First-principles data

## WO₃ etching by aqueous HF₂⁻ plus NH₄⁺ (cluster WO₂(OH)-OWO₂OH, W-O bond broken), microsolvated by 3 additional H2O, c(preassociated etchant) = 1 mol/L, entering ligand first adds to the metal center
ωB97M-V/SMD//B3LYP-D4 results
remark: this method missed its lab check; in ωB97M-V/SMD it lies below a neighboring minimum, so is no barrier from that side; includes the metal's uptake of water; the metal may hold too few waters; forms with a further bridge, which can be much lower, were left out
Gibbs energy of the first transition state relative to the separated reactants (W-F forms and H transfer, 25 °C): -38.6 kJ/mol

## Si(OSiH₃)(OH)₂-CH₃ + H₂O₂ reaction in water (Si–C bond oxidation, low-k OSG cluster model), multistep oxidation in 1 M etchant with 3 extra explicit solvent waters
r2SCAN-D4/SMD//B3LYP-D4 results
remark: this method missed its lab check; in ωB97M-V/SMD it lies below a neighboring minimum, so is no barrier from that side
Gibbs energy of the first transition state relative to the separated reactants (Si-O forms and 2 H transfers, 25 °C): 78.6 kJ/mol

## reaction of HF₂⁻ with SiF₃-CF₃ in water that breaks the Si-C bond (cluster model of an as-made or post-plasma low-k film), with 3 extra explicit water molecules and 1 M etchant, via an associative route
PBE0-D3(BJ)/SMD//B3LYP-D4 results
remark: this method missed its lab check; no saddle was found, so a constrained structure stands in for it
Gibbs energy of the first transition state relative to the separated reactants (Si-F forms, 25 °C): 31.8 kJ/mol

## aqueous-phase Si-O bond scission by H₃PO₄ in the SiGe oxide model cluster SiF₃-OGe(OH)₃, with 3 extra explicit water molecules and 1 M etchant, via an associative route
ωB97M-V/C-PCM//B3LYP-D4 results
remark: this method missed its lab check
Gibbs energy of the first transition state relative to the separated reactants (Si-O forms, 25 °C): 9.9 kJ/mol
Gibbs energy of the first intermediate relative to the separated reactants (adduct, 25 °C): -0.8 kJ/mol

## aqueous cleavage of the Ge-Ge bond of GeH2-Ge on an edge of a ten-atom cage cut from germanium and capped with H, as on a (100) face (a cluster model of germanium) by F⁻, adduct-free direct pathway, 1 M etchant, 3 added explicit waters
ωB97M-V/C-PCM//B3LYP-D4 results
remark: this method missed its lab check; no saddle was found, so a constrained structure stands in for it
Gibbs energy of the first transition state relative to the separated reactants (Ge-F forms and Ge-Ge breaks, 25 °C): 127.1 kJ/mol
Gibbs energy of the second transition state relative to the separated reactants (Ge-O forms, 25 °C): 136.9 kJ/mol

## the aqueous oxidation of the In-As bond of In(OH)2(H2O)-AsH2 (a cluster model of InAs) by Br2, 3 further explicit waters, etchant at 1 mol/L, multistep oxidation
PBE0-D3(BJ)/SMD//B3LYP-D4 results
remark: this method missed its lab check; no saddle was found, so a constrained structure stands in for it; includes the metal's uptake of water; the metal may hold too few waters
Gibbs energy of the first transition state relative to the separated reactants (As-Br forms and Br-Br breaks, 25 °C): 4.2 kJ/mol

## aqueous oxidation of the Si-Ge bond of Si(OH)2-Ge on an edge of a ten-atom cage cut from silicon and capped with H, as on a (100) face, with Si elsewhere (a cluster model of SiGe) by H2O2, multistep oxidation in 1 M etchant with 3 extra explicit solvent waters
PBE0-D3(BJ)/SMD//B3LYP-D4 results
remark: this method missed its lab check; in ωB97M-V/SMD it lies below a neighboring minimum, so is no barrier from that side
Gibbs energy of the first transition state relative to the separated reactants (Si-O forms and H transfer, 25 °C): 55.0 kJ/mol

## aqueous H₂O₂ oxidation of Si(OH)₂F-CH₂SiH₃ at its Si-C bond (cluster model of SiC or SiCO), multistep oxidation in 1 M etchant with 3 extra explicit solvent waters
PBE0-D3(BJ)/SMD//B3LYP-D4 results
remark: this method missed its lab check; in ωB97M-V/SMD it lies below a neighboring minimum, so is no barrier from that side
Gibbs energy of the first transition state relative to the separated reactants (Si-O forms and H transfer, 25 °C): 56.2 kJ/mol

## splitting in aqueous solution, by the F⁻ anion with the NH₄⁺ cation, of the Si–N bond in the Si(NH₂)F₂-NHSiH₃ cluster used to model silicon nitride, 1 M pre-complexed etchant, +3 explicit H2O, associative route
r2SCAN-D4/SMD//B3LYP-D4 results
remark: this method missed its lab check; the vibrations don't confirm a saddle
Gibbs energy of the first transition state relative to the separated reactants (Si-F forms, 25 °C): 25.2 kJ/mol

## the aqueous oxidation of the Si-Si bond of Si(OH)3-SiH2F (a cluster model of silicon) by peracetic acid, 3 further explicit waters, etchant at 1 mol/L, multistep oxidation
ωB97M-V/C-PCM//B3LYP-D4 results
remark: this method missed its lab check; in ωB97M-V/SMD it lies below a neighboring minimum, so is no barrier from that side
Gibbs energy of the first transition state relative to the separated reactants (Si-O forms and H transfer, 25 °C): 33.0 kJ/mol

## attack of HCl on Sn(CH₃)(OH)₂-OSn(OH)₂CH₃ (a cluster representing a tin-oxo resist) that breaks the Sn–O bond in water, microsolvated by 3 additional H2O, c(preassociated etchant) = 1 mol/L, entering ligand first adds to the metal center
PBE0-D3(BJ)/SMD//B3LYP-D4 results
remark: this method missed its lab check; includes the metal's uptake of water; the metal may hold too few waters; forms with a further bridge, which can be much lower, were left out
Gibbs energy of the first transition state relative to the separated reactants (Sn-Cl forms, 25 °C): -22.9 kJ/mol

## cleavage of the Ge–O bond by aqueous HF₂⁻ in the Ge(OH)F₂-OGe(OH)₃ cluster model of GeO₂, with 3 extra explicit water molecules and 1 M etchant, via an associative route
ωB97M-V/C-PCM//B3LYP-D4 results
remark: this method missed its lab check; no saddle was found, so a constrained structure stands in for it
Gibbs energy of the first transition state relative to the separated reactants (Ge-O forms, 25 °C): 5.7 kJ/mol

## wet-etch reaction in which aqueous OH⁻ breaks the Si-Si bond of silicon modeled as a SiF₃-SiH₂F cluster, with 3 extra explicit water molecules and 1 M etchant, via an associative route
DLPNO-CCSD(T)/CBS//B3LYP-D4 plus ωB97M-V/SMD solvation results
remark: this method missed its lab check; no saddle was found, so a constrained structure stands in for it
Gibbs energy of the first transition state relative to the separated reactants (Si-O forms, 25 °C): 32.2 kJ/mol

## aqueous cleavage of the Ge-O bond of Ge(GeH3)3-OGeH3 (a cluster model of germanium's native oxide) by acid hydrolysis with H3O⁺, with 3 extra explicit water molecules and 1 M etchant, via an associative route
r2SCAN-D4/SMD//B3LYP-D4 results
remark: this method missed its lab check; no saddle was found, so a constrained structure stands in for it
Gibbs energy of the first transition state relative to the separated reactants (Ge-O forms, 25 °C): 43.1 kJ/mol

## Si-N bond cleavage in Si(NHSiH₃)(NH₂)₂-NHSiH₃ (silicon nitride cluster model) by HO₂⁻ in water, O-O bond of HO₂⁻ retained, with 3 extra explicit water molecules and 1 M etchant, via an associative route
PBE0-D3(BJ)/SMD//B3LYP-D4 results
remark: this method missed its lab check; in ωB97M-V/SMD it lies below a neighboring minimum, so is no barrier from that side
Gibbs energy of the first transition state relative to the separated reactants (Si-O forms, 25 °C): 39.6 kJ/mol

## cleavage of the Ge–Si bond by aqueous OH⁻ in the GeH₂(SiH₃)-SiH₃ cluster model of SiGe, no further explicit solvent waters, etchant at 1 M, direct pathway, no adduct
ωB97M-V/SMD//B3LYP-D4 results
remark: this method missed its lab check; no saddle was found, so a constrained structure stands in for it; with so few waters the separated reactants lie too high, so the etchant seems too reactive
Gibbs energy of the first transition state relative to the separated reactants (Ge-O forms and Ge-Si breaks, 25 °C): 66.2 kJ/mol

## nucleophilic cleavage of the Si–Cl bond in Si(SiH₃)₃–Cl (a cluster model for Si following a halogen etch) by the F⁻ anion in aqueous media, associative path, 1 extra explicit water, 1 M etchant
PBE0-D3(BJ)/SMD//B3LYP-D4 results
remark: this method missed its lab check; no saddle was found, so a constrained structure stands in for it; with so few waters the separated reactants lie too high, so the etchant seems too reactive
Gibbs energy of the first transition state relative to the separated reactants (Si-F forms, 25 °C): 28.1 kJ/mol
Gibbs energy of the second transition state relative to the separated reactants (Si-Cl breaks, 25 °C): -53.2 kJ/mol

## H₂PO₄⁻ pathway for Si–N cleavage of the SiO_xN_y model cluster Si(OSiH₃)₂(NH₂)-NHSiH₃ in water, with 3 extra explicit water molecules and 1 M etchant, via an associative route
LC-ωPBE-D3(BJ)/SMD//B3LYP-D4 results
remark: this method missed its lab check; no saddle was found, so a constrained structure stands in for it
Gibbs energy of the first transition state relative to the separated reactants (Si-O forms, 25 °C): 39.6 kJ/mol

## HF together with H₃O⁺ cleaving the Si–H bond of Si(SiH₃)F₂–H in water, a silicon cluster model, 1 M pre-complexed etchant, +3 explicit H2O, associative route
LC-ωPBE-D3(BJ)/SMD//B3LYP-D4 results
remark: this method missed its lab check; in ωB97M-V/SMD it lies below a neighboring minimum, so is no barrier from that side
Gibbs energy of the first transition state relative to the separated reactants (Si-F forms and H transfer, 25 °C): 38.1 kJ/mol

## Si-O bond breaking by H2O, with assistance from H₃PO₄, in the water-solvated SiF₃-OSi(OSiH₃)₃ cluster model of SiO₂, with 3 extra explicit water molecules and 1 M etchant, via an associative route
LC-ωPBE-D3(BJ)/SMD//B3LYP-D4 results
remark: this method missed its lab check; no saddle was found, so a constrained structure stands in for it
Gibbs energy of the first transition state relative to the separated reactants (Si-O forms, 25 °C): 27.6 kJ/mol

## aqueous-phase scission of the vanadium–oxygen bond in VO(OH)₂-OVO(OH)₂ (a molecular model for V₂O₅) by HCl, microsolvated by 3 additional H2O, c(preassociated etchant) = 1 mol/L, entering ligand first adds to the metal center
ωB97M-V/C-PCM//B3LYP-D4 results
remark: this method missed its lab check; includes the metal's uptake of water; the metal may hold too few waters; forms with a further bridge, which can be much lower, were left out
Gibbs energy of the first transition state relative to the separated reactants (V-Cl forms, 25 °C): 52.1 kJ/mol
Gibbs energy of the first intermediate relative to the separated reactants (with the bond whole and a new group other than water on the metal, 25 °C): 8.0 kJ/mol
Gibbs energy of the second transition state relative to the separated reactants (H transfer, 25 °C): 47.8 kJ/mol
Gibbs energy of the second intermediate relative to the separated reactants (with the bond whole and a new group other than water on the metal, 25 °C): 35.1 kJ/mol
Gibbs energy of the third transition state relative to the separated reactants (V-O breaks, 25 °C): 49.7 kJ/mol

## aqueous cleavage of the Si-O bond of Si-OH at a bridgehead of the cage Si(OSiH2O)3SiH (a cluster model of SiO2) by water, model with 3 extra explicit waters, reacting associatively in pure water
r2SCAN-D4/SMD//B3LYP-D4 results
remark: this method missed its lab check; in ωB97M-V/SMD it lies below a neighboring minimum, so is no barrier from that side
Gibbs energy of the first transition state relative to the separated reactants (Si-O forms, 25 °C): 48.3 kJ/mol
Gibbs energy of the second transition state relative to the separated reactants (2 H transfers, 25 °C): 68.7 kJ/mol
Gibbs energy of the third transition state relative to the separated reactants (2 H transfers, 25 °C): 68.7 kJ/mol

## aqueous-phase scission of the silicon–oxygen bond in Si(OSiH₃)F₂-OSiH₃ (a molecular model for SiO₂) by the F⁻ ion, with 6 extra explicit water molecules and 1 M etchant, via an associative route
PBE0-D3(BJ)/SMD//B3LYP-D4 results
remark: this method missed its lab check; in ωB97M-V/SMD it lies below a neighboring minimum, so is no barrier from that side
Gibbs energy of the first transition state relative to the separated reactants (Si-F forms, 25 °C): 20.5 kJ/mol

## In–As oxidation by H₂O₂(aq) in InAs modeled as the In(OH)₂(H₂O)-AsH₂ cluster, 1 extra explicit H2O, 1 M etchant, multistep oxidation
ωB97M-V/SMD//B3LYP-D4 results
remark: this method missed its lab check; probably too high, as this functional overestimates saddles with a long O-O bond; includes the metal's uptake of water; the metal may hold too few waters
Gibbs energy of the first transition state relative to the separated reactants (As-O forms and O-O breaks, 25 °C): 118.7 kJ/mol

## aqueous oxidation of the Si-Si bond of SiH(OH)-SiH2 in the ring SiH(OH)(SiH2)5 (a cluster model of amorphous silicon) by peracetic acid, multistep oxidation in 1 M etchant with 3 extra explicit solvent waters
PBE0-D3(BJ)/SMD//B3LYP-D4 results
remark: this method missed its lab check; in ωB97M-V/SMD it lies below a neighboring minimum, so is no barrier from that side
Gibbs energy of the first transition state relative to the separated reactants (Si-O forms and 2 H transfers, 25 °C): 62.8 kJ/mol

## the aqueous cleavage of the Si-N bond of SiF3-NHCH3 (a cluster model of SiCN) by water (helped by H3PO4), 3 further explicit waters, etchant at 1 mol/L, associative path
r2SCAN-D4/SMD//B3LYP-D4 results
remark: this method missed its lab check; no saddle was found, so a constrained structure stands in for it; in ωB97M-V/SMD it lies below a neighboring minimum, so is no barrier from that side
Gibbs energy of the first transition state relative to the separated reactants (Si-O forms, 25 °C): 21.9 kJ/mol

## hydrolysis of the In–P bond in the InP cluster model In(OH)₂(H₂O)-PH₂ by H2O in aqueous solution, no further explicit waters, etchant at 1 mol/L, hydrolysis
PBE0-D3(BJ)/SMD//B3LYP-D4 results
remark: this method missed its lab check; includes the metal's uptake of water; the metal may hold too few waters
Gibbs energy of the first transition state relative to the separated reactants (2 H transfers, 25 °C): 91.9 kJ/mol
Gibbs energy of the intermediate relative to the separated reactants (with the bond whole and no new group other than water on the metal, 25 °C): 46.4 kJ/mol
Gibbs energy of the second transition state relative to the separated reactants (In-P breaks, 25 °C): 59.0 kJ/mol

## HF-induced Y–O bond scission in Y(OH)₂(H₂O)-OSi(OH)₃ (a cluster representing yttrium silicate) in water, 1 M etchant, 3 more waters treated explicitly, bond from the metal to the incoming group forms first
PBE0-D3(BJ)/SMD//B3LYP-D4 results
remark: this method missed its lab check; includes the metal's uptake of water; the metal may hold too few waters; forms with a further bridge, which can be much lower, were left out
Gibbs energy of the first transition state relative to the separated reactants (Y-F forms, 25 °C): -49.0 kJ/mol
Gibbs energy of the intermediate relative to the separated reactants (with the bond whole and a new group other than water on the metal, 25 °C): -86.0 kJ/mol
Gibbs energy of the second transition state relative to the separated reactants (Y-O breaks, 25 °C): -53.0 kJ/mol

## OH⁻-induced Ge–Ge cleavage of GeH₂(GeH₃)-GeH₃ in water (cluster model for Ge), adduct-free direct pathway, 1 M etchant, 6 added explicit waters
ωB97M-V/SMD//B3LYP-D4 results
remark: this method missed its lab check; no saddle was found, so a constrained structure stands in for it
Gibbs energy of the first transition state relative to the separated reactants (Ge-O forms and Ge-Ge breaks, 25 °C): 88.7 kJ/mol

## Si nitride Si-N bond cleavage by HF₂⁻ (SiF₃-NHSiH₃ cluster, aqueous phase), associative path, 1 extra explicit water, 1 M etchant
r2SCAN-D4/SMD//B3LYP-D4 results
remark: this method missed its lab check; the vibrations don't confirm a saddle; with so few waters the separated reactants lie too high, so the etchant seems too reactive
Gibbs energy of the first transition state relative to the separated reactants (Si-F forms, 25 °C): 19.9 kJ/mol

## Hf-O cleavage by aqueous acetic acid in a Hf(OH)₃-OHf(OH)₃ cluster representing HfO₂, 1 M etchant, 3 more waters treated explicitly, bond from the metal to the incoming group forms first
LC-ωPBE-D3(BJ)/SMD//B3LYP-D4 results
remark: this method missed its lab check; includes the metal's uptake of water; the metal may hold too few waters; forms with a further bridge, which can be much lower, were left out
Gibbs energy of the first transition state relative to the separated reactants (Hf-O forms, 25 °C): -83.5 kJ/mol

## acidic hydrolysis of Si(OH)₃-OH at the Si-O bond by H₃O⁺ in aqueous solution, with 4 extra explicit water molecules and 1 M etchant, via an associative route
ωB97M-V/C-PCM//B3LYP-D4 results
remark: this method missed its lab check; in ωB97M-V/SMD it lies below a neighboring minimum, so is no barrier from that side; probably too high, as the hydronium must stay beside the bond
Gibbs energy of the first transition state relative to the separated reactants (Si-O forms and H transfer, 25 °C): 57.4 kJ/mol